{"compound": "β-Si3N4", "space_group": "P63/m", "system": "Bi on Si's site", "method": "r2SCAN", "Bi local moment for q = -2 (PAW sphere) [μB]": 0.44}
{"compound": "alpha-Al2O3", "space_group": "R-3c", "system": "Bi on Al's site", "method": "r2SCAN", "Bi local moment for q = -1 (PAW sphere) [μB]": 0.57}